At the PET-OMat-S (machine-learned potential) level, Ba2SnPbS4 (P21) shows an energy of formation of -1.3 eV per atom.